Calculated properties

| crystal | symmetry | system | functional | remark | highest spin moment of any atom [μ_B] |
|---|---|---|---|---|---|
| Fe2Ga2S5 | P-3m1, #164 | freestanding sheet, 2 layers | v2-sregTM | not the ground state | 3.442 |
| Ba3FeO4 | R-3c | Ga substituting for Fe, 1 in 4 | AM05+U | - | 3.670 |
| InGaAsSb | Pmm2 | neutral In-on-As antisite (site 3 of 3), 24-atom cell | DFT-LDA | - | 0.000 |
| CoSnF6 | R-3, #148 | - | r2SCAN+rVV10 | - | 2.708 |
| MnPt3O8 | R-3m, #166 | freestanding sheet, 2 layers | rVV10 | not the ground state | 2.813 |
| β-germanium(IV) nitride | - | Re_Ge center, 1 in 18 | HSE06 hybrid DFT | doubtful: two programs disagree under PBEsol | 0.472 |
| Rb2ReCl6(111) slab | Fm-3m, #225 | 11.5 Å film | r2SCAN meta-GGA | not the ground state | 2.060 |
| CuAsF5 | C2/c, #15 | - | DFT-LDA | not the ground state | 0.000 |